First-principles data

r²SCAN run on Ir2Ni (space group No. 8) finished: plasma frequency = 4.56 eV, √⟨v_F²⟩ = 3.17 ×10⁵ m/s, product of resistivity and mean free path = 8.87 ×10⁻¹⁶ Ω m², minimum plasma frequency = 3.26 eV, ħω_p (max) = 5.83 eV, ρλ product along the best axis = 6.16 ×10⁻¹⁶ Ω m²
r2SCAN+rVV10 run on InSb3 (space group No. 38) finished: plasma frequency = 4.87 eV, √⟨v_F²⟩ = 10.2 ×10⁵ m/s, product of resistivity and mean free path = 23.9 ×10⁻¹⁶ Ω m², minimum plasma frequency = 2.80 eV, ħω_p (max) = 6.94 eV, ρλ product along the best axis = 13.0 ×10⁻¹⁶ Ω m²
r²SCAN run on CeRh2Si2 (space group I4/mmm) finished: plasma frequency = 2.27 eV, √⟨v_F²⟩ = 2.21 ×10⁵ m/s, product of resistivity and mean free path = 24.4 ×10⁻¹⁶ Ω m², minimum plasma frequency = 2.18 eV, ħω_p (max) = 2.45 eV, ρλ product along the best axis = 23.5 ×10⁻¹⁶ Ω m²
r²SCAN run on AlIr4Ta3 (space group No. 123) finished: plasma frequency = 6.51 eV, √⟨v_F²⟩ = 6.56 ×10⁵ m/s, product of resistivity and mean free path = 8.37 ×10⁻¹⁶ Ω m², minimum plasma frequency = 5.47 eV, ħω_p (max) = 6.98 eV, ρλ product along the best axis = 7.00 ×10⁻¹⁶ Ω m²
r²SCAN run on Ni4Fe (space group No. 87) finished: plasma frequency = 6.11 eV, √⟨v_F²⟩ = 3.88 ×10⁵ m/s, product of resistivity and mean free path = 7.99 ×10⁻¹⁶ Ω m², minimum plasma frequency = 6.06 eV, ħω_p (max) = 6.13 eV, ρλ product along the best axis = 7.75 ×10⁻¹⁶ Ω m²
r²SCAN run on Sr3Pd3Zn8 (space group Immm) finished: plasma frequency = 4.56 eV, √⟨v_F²⟩ = 6.40 ×10⁵ m/s, product of resistivity and mean free path = 16.2 ×10⁻¹⁶ Ω m², minimum plasma frequency = 3.47 eV, ħω_p (max) = 5.09 eV, ρλ product along the best axis = 13.4 ×10⁻¹⁶ Ω m²
r²SCAN run on Rh4TaMg3 (space group No. 166) finished: plasma frequency = 3.91 eV, √⟨v_F²⟩ = 5.79 ×10⁵ m/s, product of resistivity and mean free path = 19.6 ×10⁻¹⁶ Ω m², minimum plasma frequency = 3.55 eV, ħω_p (max) = 4.08 eV, ρλ product along the best axis = 18.1 ×10⁻¹⁶ Ω m²
r²SCAN run on Pt2CaGeSi (space group No. 129) finished: plasma frequency = 4.81 eV, √⟨v_F²⟩ = 6.10 ×10⁵ m/s, product of resistivity and mean free path = 13.2 ×10⁻¹⁶ Ω m², minimum plasma frequency = 2.16 eV, ħω_p (max) = 5.69 eV, ρλ product along the best axis = 9.40 ×10⁻¹⁶ Ω m²
r²SCAN run on AlAu2La (space group No. 62) finished: plasma frequency = 2.66 eV, √⟨v_F²⟩ = 3.09 ×10⁵ m/s, product of resistivity and mean free path = 23.8 ×10⁻¹⁶ Ω m², minimum plasma frequency = 2.57 eV, ħω_p (max) = 2.70 eV, ρλ product along the best axis = 21.8 ×10⁻¹⁶ Ω m²
r²SCAN run on Ga3Pd2NiHf3 (space group No. 174) finished: plasma frequency = 1.59 eV, √⟨v_F²⟩ = 2.86 ×10⁵ m/s, product of resistivity and mean free path = 63.0 ×10⁻¹⁶ Ω m², minimum plasma frequency = 0.58 eV, ħω_p (max) = 2.64 eV, ρλ product along the best axis = 23.9 ×10⁻¹⁶ Ω m²
r²SCAN run on AuPd9Sc2 (space group No. 123) finished: plasma frequency = 3.58 eV, √⟨v_F²⟩ = 2.86 ×10⁵ m/s, product of resistivity and mean free path = 13.8 ×10⁻¹⁶ Ω m², minimum plasma frequency = 2.84 eV, ħω_p (max) = 3.90 eV, ρλ product along the best axis = 12.3 ×10⁻¹⁶ Ω m²
r²SCAN run on La2Sc2As2O (space group I4/mmm) finished: plasma frequency = 2.64 eV, √⟨v_F²⟩ = 2.91 ×10⁵ m/s, product of resistivity and mean free path = 22.5 ×10⁻¹⁶ Ω m², minimum plasma frequency = 1.94 eV, ħω_p (max) = 2.94 eV, ρλ product along the best axis = 19.2 ×10⁻¹⁶ Ω m²
r2SCAN+U run on NiAg4F7 (space group No. 2) finished: plasma frequency = 1.40 eV, √⟨v_F²⟩ = 1.51 ×10⁵ m/s, product of resistivity and mean free path = 39.7 ×10⁻¹⁶ Ω m², minimum plasma frequency = 0.28 eV, ħω_p (max) = 2.34 eV, ρλ product along the best axis = 14.3 ×10⁻¹⁶ Ω m²
r²SCAN run on Ga3Ti7Hf3Sb3 (space group No. 189) finished: plasma frequency = 2.14 eV, √⟨v_F²⟩ = 2.55 ×10⁵ m/s, product of resistivity and mean free path = 28.6 ×10⁻¹⁶ Ω m², minimum plasma frequency = 1.87 eV, ħω_p (max) = 2.60 eV, ρλ product along the best axis = 20.5 ×10⁻¹⁶ Ω m²
r2SCAN+rVV10 run on Bi2Y6AsTe3 (space group No. 12) finished: plasma frequency = 2.67 eV, √⟨v_F²⟩ = 4.79 ×10⁵ m/s, product of resistivity and mean free path = 35.5 ×10⁻¹⁶ Ω m², minimum plasma frequency = 2.33 eV, ħω_p (max) = 3.08 eV, ρλ product along the best axis = 26.6 ×10⁻¹⁶ Ω m²
r²SCAN run on Pt3CrLa2As4 (space group No. 115) finished: plasma frequency = 2.74 eV, √⟨v_F²⟩ = 4.13 ×10⁵ m/s, product of resistivity and mean free path = 29.4 ×10⁻¹⁶ Ω m², minimum plasma frequency = 1.34 eV, ħω_p (max) = 3.22 eV, ρλ product along the best axis = 21.5 ×10⁻¹⁶ Ω m²
r²SCAN run on La2Ir5Ge3 (space group Ibam) finished: plasma frequency = 2.21 eV, √⟨v_F²⟩ = 2.58 ×10⁵ m/s, product of resistivity and mean free path = 28.3 ×10⁻¹⁶ Ω m², minimum plasma frequency = 1.80 eV, ħω_p (max) = 2.65 eV, ρλ product along the best axis = 19.5 ×10⁻¹⁶ Ω m²
r2SCAN+rVV10 run on InK2Te2 (space group No. 36) finished: plasma frequency = 2.73 eV, √⟨v_F²⟩ = 9.87 ×10⁵ m/s, product of resistivity and mean free path = 64.9 ×10⁻¹⁶ Ω m², minimum plasma frequency = 0.20 eV, ħω_p (max) = 4.71 eV, ρλ product along the best axis = 21.8 ×10⁻¹⁶ Ω m²
r²SCAN run on GaNbTi (space group No. 194) finished: plasma frequency = 3.41 eV, √⟨v_F²⟩ = 4.31 ×10⁵ m/s, product of resistivity and mean free path = 19.2 ×10⁻¹⁶ Ω m², minimum plasma frequency = 2.92 eV, ħω_p (max) = 4.23 eV, ρλ product along the best axis = 12.0 ×10⁻¹⁶ Ω m²
r²SCAN run on AgCu17Ba3P6 (space group No. 12) finished: plasma frequency = 3.68 eV, √⟨v_F²⟩ = 6.10 ×10⁵ m/s, product of resistivity and mean free path = 24.0 ×10⁻¹⁶ Ω m², minimum plasma frequency = 3.12 eV, ħω_p (max) = 4.05 eV, ρλ product along the best axis = 20.1 ×10⁻¹⁶ Ω m²
r²SCAN run on Cd2RhSr (space group No. 63) finished: plasma frequency = 3.98 eV, √⟨v_F²⟩ = 5.59 ×10⁵ m/s, product of resistivity and mean free path = 19.0 ×10⁻¹⁶ Ω m², minimum plasma frequency = 2.86 eV, ħω_p (max) = 4.98 eV, ρλ product along the best axis = 13.7 ×10⁻¹⁶ Ω m²
r²SCAN run on Heusler InHfPd2 finished: plasma frequency = 4.66 eV, √⟨v_F²⟩ = 5.15 ×10⁵ m/s, product of resistivity and mean free path = 12.2 ×10⁻¹⁶ Ω m²
r²SCAN run on Sn4Ga3In8 (space group No. 115) finished: plasma frequency = 5.78 eV, √⟨v_F²⟩ = 8.88 ×10⁵ m/s, product of resistivity and mean free path = 14.3 ×10⁻¹⁶ Ω m², minimum plasma frequency = 5.61 eV, ħω_p (max) = 5.86 eV, ρλ product along the best axis = 13.5 ×10⁻¹⁶ Ω m²
r2SCAN+rVV10 run on Bi2Y4AsTe (space group No. 10) finished: plasma frequency = 3.51 eV, √⟨v_F²⟩ = 7.38 ×10⁵ m/s, product of resistivity and mean free path = 29.7 ×10⁻¹⁶ Ω m², minimum plasma frequency = 3.41 eV, ħω_p (max) = 3.56 eV, ρλ product along the best axis = 28.7 ×10⁻¹⁶ Ω m²